Simulation summary

Q: What does the study of a defect in HSE06 (with r2SCAN's lattice and size correction) give for Cu(i) in triclinic O6 Ti2 Zr1 (space group No. 1)?
A: The EC − ED (HSE06) is 0.75 eV and the HSE06 ionization energy of the deepest defect level, measured from the nearer band edge is 1.44 eV.